CaIr$_2$SiGe (I4mm), (100) surface, 4.1 Å film by DFT-PBEsol => work function φ 4.4 eV